Calculated properties

Task: estimate the PBE0-D3(BJ) result for gaseous P(tBu)Cl2.
Answer: P-C distance (centre to ligand) 1.865 Å, P-Cl distance (centre to ligand) 2.064 Å, intrinsic atomic orbital charge on the central P 0.64 e and Bader charge on the central P 1.45 e

Task: estimate the ωB97X-D3(BJ) result for gaseous P(tBu)Cl2⁻ (doublet, anion of: (tert-butyl)dichlorophosphine).
Answer: P-C distance (center to ligand) 1.899 Å, shortest P-Cl distance (center to ligand) 2.347 Å, longest P-Cl distance (center to ligand) 2.383 Å, smallest C-P-Cl angle 94 degrees, largest C-P-Cl angle 95 degrees and Cl-P-Cl angle 145 degrees

Task: estimate the PBE0-D3(BJ) result for gaseous P(iPr)Cl2.
Answer: P-C distance (centre to ligand) 1.849 Å, P-Cl distance (centre to ligand) 2.064 Å, intrinsic atomic orbital charge on the central P 0.65 e and Bader charge on the central P 1.52 e

Task: estimate the PBE0-D3(BJ) result for gaseous PMe.
Answer: P-C distance (centre to ligand) 1.833 Å, intrinsic atomic orbital charge on the central P 0.14 e and Bader charge on the central P 0.49 e

Task: estimate the ωB97X-D3(BJ) result for gaseous PMe2(NHtBu)⁺ (doublet, cation of: (tert-butylamino)dimethylphosphine).
Answer: P-C distance (center to ligand) 1.801 Å, P-N distance 1.634 Å, C-P-C angle 110 degrees, smallest C-P-N angle 107 degrees and largest C-P-N angle 113 degrees

Task: estimate the ωB97X-D3(BJ) result for gaseous P(tBu) (name: (tert-butyl)phosphorus).
Answer: P-C distance (center to ligand) 1.855 Å

Task: estimate the ωB97X-D3(BJ) result for gaseous P(vinyl)2⁺ (singlet, cation of: divinylphosphorus).
Answer: P-C distance (center to ligand) 1.741 Å and C-P-C angle 104 degrees